Calculated properties

compound	system	theory	remark	result
gas-phase reaction TeH(SMe) → TeH + SMe	-	a collision-limit estimate on PBE0-D3(BJ)	not checked against measurements; spin-orbit coupling is treated only roughly	upper bound on log10(k∞/s⁻¹) at 200 °C -5.8; upper bound on log10(k∞/s⁻¹) at 300 °C -1.9; upper bound on log10(k∞/s⁻¹) at 400 °C 0.8
gas-phase reaction ZrH2 → ZrH + H	-	a collision-limit estimate on CCSD(T)//PBE0-D3(BJ)	not checked against measurements; a ground state's spin is unsure; spin-orbit coupling is treated only roughly	upper bound on log10(k∞/s⁻¹) at 200 °C -18.1; upper bound on log10(k∞/s⁻¹) at 300 °C -12.2; upper bound on log10(k∞/s⁻¹) at 400 °C -8.0
the gas-phase reaction In(OH)3 → In(OH)2 + OH	-	a collision-limit estimate on ωB97M-V//PBE0-D3(BJ)	not checked against measurements	upper bound on log10(k∞/s⁻¹) at 200 °C -20.1; upper bound on log10(k∞/s⁻¹) at 300 °C -13.4; upper bound on log10(k∞/s⁻¹) at 400 °C -8.8
gas-phase reaction [Sn(NEt2)2]2 → 2 Sn(NEt2)2	-	a collision-limit estimate on r2SCAN-D4//PBE0-D3(BJ)	not checked against measurements	upper bound on log10(k∞/s⁻¹) at 200 °C 8.3; upper bound on log10(k∞/s⁻¹) at 300 °C 10.4; upper bound on log10(k∞/s⁻¹) at 400 °C 11.9
the gas-phase reaction SiF3Br → SiF3 + Br	-	a collision-limit estimate on ωB97M(2)//PBE0-D3(BJ)	not checked against measurements	upper bound on log10(k∞/s⁻¹) at 200 °C -28.7; upper bound on log10(k∞/s⁻¹) at 300 °C -20.8; upper bound on log10(k∞/s⁻¹) at 400 °C -15.2
gas-phase reaction TeCl(OMe) → TeCl + OMe	-	a collision-limit estimate on PBE0-D3(BJ)	not checked against measurements; spin-orbit coupling is treated only roughly	upper bound on log10(k∞/s⁻¹) at 200 °C -5.1; upper bound on log10(k∞/s⁻¹) at 300 °C -1.1; upper bound on log10(k∞/s⁻¹) at 400 °C 1.6
gas-phase reaction AlMe2 → AlMe + Me	-	a collision-limit estimate on CCSD(T)//PBE0-D3(BJ)	not checked against measurements	upper bound on log10(k∞/s⁻¹) at 200 °C -2.9; upper bound on log10(k∞/s⁻¹) at 300 °C 0.5; upper bound on log10(k∞/s⁻¹) at 400 °C 2.9
the gas-phase reaction WCl2(OiPr)4 → WCl2(OiPr)3 + OiPr	-	a collision-limit estimate on r2SCAN-D4//PBE0-D3(BJ)	not checked against measurements	upper bound on log10(k∞/s⁻¹) at 200 °C -15.8; upper bound on log10(k∞/s⁻¹) at 300 °C -9.4; upper bound on log10(k∞/s⁻¹) at 400 °C -5.0
gas-phase reaction GaH2(SiMe3) → GaH2 + SiMe3	-	a collision-limit estimate on PBE0-D3(BJ)	not checked against measurements	upper bound on log10(k∞/s⁻¹) at 200 °C -13.0; upper bound on log10(k∞/s⁻¹) at 300 °C -7.7; upper bound on log10(k∞/s⁻¹) at 400 °C -4.0
the gas-phase reaction ReBr(CO)5 → ReBr(CO)4 + CO	-	a collision-limit estimate on ωB97M(2)//PBE0-D3(BJ)	not checked against measurements	upper bound on log10(k∞/s⁻¹) at 200 °C 3.5; upper bound on log10(k∞/s⁻¹) at 300 °C 6.1; upper bound on log10(k∞/s⁻¹) at 400 °C 7.9
gas-phase reaction TaCl4(O2CH) → TaCl4 + O2CH	-	a collision-limit estimate on ωB97M(2)//PBE0-D3(BJ)	not checked against measurements	upper bound on log10(k∞/s⁻¹) at 200 °C -26.0; upper bound on log10(k∞/s⁻¹) at 300 °C -18.0; upper bound on log10(k∞/s⁻¹) at 400 °C -12.4
gas-phase reaction Cr(CO)5(NCMe) → Cr(CO)4(NCMe) + CO	NCMe: acetonitrile	a collision-limit estimate on ωB97M(2)//PBE0-D3(BJ)	not checked against measurements	upper bound on log10(k∞/s⁻¹) at 200 °C 1.0; upper bound on log10(k∞/s⁻¹) at 300 °C 4.2; upper bound on log10(k∞/s⁻¹) at 400 °C 6.4
gas-phase reaction SnCl2(py) → SnCl2 + pyridine	py: pyridine	a collision-limit estimate on ωB97M-V//PBE0-D3(BJ)	not checked against measurements	upper bound on log10(k∞/s⁻¹) at 200 °C 7.4; upper bound on log10(k∞/s⁻¹) at 300 °C 9.3; upper bound on log10(k∞/s⁻¹) at 400 °C 10.6
gas-phase reaction AlH3(py) → AlH3 + pyridine	py: pyridine	a collision-limit estimate on PBE0-D3(BJ)	not checked against measurements	upper bound on log10(k∞/s⁻¹) at 200 °C 2.3; upper bound on log10(k∞/s⁻¹) at 300 °C 4.8; upper bound on log10(k∞/s⁻¹) at 400 °C 6.5
gas-phase reaction GaCp → Ga + Cp	-	a collision-limit estimate on r2SCAN-D4//PBE0-D3(BJ)	not checked against measurements	upper bound on log10(k∞/s⁻¹) at 200 °C -20.7; upper bound on log10(k∞/s⁻¹) at 300 °C -14.0; upper bound on log10(k∞/s⁻¹) at 400 °C -9.3
gas-phase reaction HfCl3(NEtMe) → HfCl3 + NEtMe	-	a collision-limit estimate on ωB97M(2)//PBE0-D3(BJ)	not checked against measurements	upper bound on log10(k∞/s⁻¹) at 200 °C -26.1; upper bound on log10(k∞/s⁻¹) at 300 °C -18.2; upper bound on log10(k∞/s⁻¹) at 400 °C -12.7
gas-phase reaction Hf(MeCp)(NMe2)3 → Hf(MeCp)(NMe2)2 + NMe2	-	a collision-limit estimate on ωB97M(2)//PBE0-D3(BJ)	not checked against measurements	upper bound on log10(k∞/s⁻¹) at 200 °C -22.0; upper bound on log10(k∞/s⁻¹) at 300 °C -14.7; upper bound on log10(k∞/s⁻¹) at 400 °C -9.5
gas-phase reaction CrO2(OH)2 → CrO2(OH) + OH	-	a collision-limit estimate on ωB97M-V//PBE0-D3(BJ)	not checked against measurements; unsure, as CCSD(T) disagrees	upper bound on log10(k∞/s⁻¹) at 200 °C -15.4; upper bound on log10(k∞/s⁻¹) at 300 °C -9.5; upper bound on log10(k∞/s⁻¹) at 400 °C -5.3
the gas-phase reaction MnCp(CO)2(CNMe) → MnCp(CO)2 + CNMe	CNMe: methyl isocyanide	a collision-limit estimate on PBE0-D3(BJ)	not checked against measurements; a ground state's spin is unsure	upper bound on log10(k∞/s⁻¹) at 200 °C -2.3; upper bound on log10(k∞/s⁻¹) at 300 °C 1.5; upper bound on log10(k∞/s⁻¹) at 400 °C 4.1
gas-phase reaction [ZnH2]2 → 2 ZnH2	-	a collision-limit estimate on r2SCAN-D4//PBE0-D3(BJ)	not checked against measurements	upper bound on log10(k∞/s⁻¹) at 200 °C 8.9; upper bound on log10(k∞/s⁻¹) at 300 °C 10.0; upper bound on log10(k∞/s⁻¹) at 400 °C 10.7
gas-phase reaction Pd(allyl)2 → Pd(allyl) + allyl	-	a collision-limit estimate on PBE0-D3(BJ)	not checked against measurements	upper bound on log10(k∞/s⁻¹) at 200 °C -11.2; upper bound on log10(k∞/s⁻¹) at 300 °C -5.6; upper bound on log10(k∞/s⁻¹) at 400 °C -1.8
gas-phase reaction AlCl3(thf) → AlCl3 + THF	thf: tetrahydrofuran	a collision-limit estimate on ωB97M(2)//PBE0-D3(BJ)	not checked against measurements	upper bound on log10(k∞/s⁻¹) at 200 °C 1.3; upper bound on log10(k∞/s⁻¹) at 300 °C 4.2; upper bound on log10(k∞/s⁻¹) at 400 °C 6.3
gas-phase reaction BaI2 → BaI + I	-	a collision-limit estimate on PBE0-D3(BJ)	not checked against measurements	upper bound on log10(k∞/s⁻¹) at 200 °C -24.1; upper bound on log10(k∞/s⁻¹) at 300 °C -17.2; upper bound on log10(k∞/s⁻¹) at 400 °C -12.4
gas-phase reaction CuF → Cu + F	-	a collision-limit estimate on PBE0-D3(BJ)	not checked against measurements	upper bound on log10(k∞/s⁻¹) at 200 °C -27.6; upper bound on log10(k∞/s⁻¹) at 300 °C -20.1; upper bound on log10(k∞/s⁻¹) at 400 °C -14.9
the gas-phase reaction [Zn(SiH3)2]2 → 2 Zn(SiH3)2	-	a collision-limit estimate on PBE0-D3(BJ)	not checked against measurements	upper bound on log10(k∞/s⁻¹) at 200 °C 12.2; upper bound on log10(k∞/s⁻¹) at 300 °C 13.0
gas-phase reaction FeCpI(CO)2 → FeI(CO)2 + Cp	-	a collision-limit estimate on CCSD(T)//PBE0-D3(BJ)	not checked against measurements; a ground state's spin is unsure; a large T1 diagnostic	upper bound on log10(k∞/s⁻¹) at 200 °C -19.1; upper bound on log10(k∞/s⁻¹) at 300 °C -11.9; upper bound on log10(k∞/s⁻¹) at 400 °C -6.9
gas-phase reaction ZnMe(SiMe3) → ZnMe + SiMe3	-	a collision-limit estimate on PBE0-D3(BJ)	not checked against measurements	upper bound on log10(k∞/s⁻¹) at 200 °C -11.5; upper bound on log10(k∞/s⁻¹) at 300 °C -6.3; upper bound on log10(k∞/s⁻¹) at 400 °C -2.7
gas-phase reaction [AlF3]2 → 2 AlF3	-	a collision-limit estimate on CCSD(T)//PBE0-D3(BJ)	not checked against measurements	upper bound on log10(k∞/s⁻¹) at 200 °C -4.6; upper bound on log10(k∞/s⁻¹) at 300 °C -0.7; upper bound on log10(k∞/s⁻¹) at 400 °C 2.1
gas-phase reaction [Li(OMe)]2 → 2 Li(OMe)	-	a collision-limit estimate on PBE0-D3(BJ)	not checked against measurements	upper bound on log10(k∞/s⁻¹) at 200 °C -9.7; upper bound on log10(k∞/s⁻¹) at 300 °C -5.1; upper bound on log10(k∞/s⁻¹) at 400 °C -1.8
gas-phase reaction [Ga(OiPr)]2 → 2 Ga(OiPr)	-	a collision-limit estimate on CCSD(T)//PBE0-D3(BJ)	not checked against measurements	upper bound on log10(k∞/s⁻¹) at 200 °C 6.1; upper bound on log10(k∞/s⁻¹) at 300 °C 8.5; upper bound on log10(k∞/s⁻¹) at 400 °C 10.2
the gas-phase reaction Cr(nacnac)3 → Cr(nacnac)2 + nacnac	nacnac: N,N'-dimethyl-2,4-pentanediiminato	a collision-limit estimate on PBE0-D3(BJ)	not checked against measurements	upper bound on log10(k∞/s⁻¹) at 200 °C -8.0; upper bound on log10(k∞/s⁻¹) at 300 °C -2.6; upper bound on log10(k∞/s⁻¹) at 400 °C 1.1
gas-phase reaction BH2(OEt) → BH(OEt) + H	-	a collision-limit estimate on r2SCAN-D4//PBE0-D3(BJ)	not checked against measurements	upper bound on log10(k∞/s⁻¹) at 200 °C -28.9; upper bound on log10(k∞/s⁻¹) at 300 °C -20.9; upper bound on log10(k∞/s⁻¹) at 400 °C -15.2